Computed values

InGa3Te2Se2 [P3m1], +2% biaxial strain parallel to (0001) | PBEsol+D3(BJ) | strain energy per atom 5.615 meV atom⁻¹ | avg. in-plane stress (+ = tension) 1.636 GPa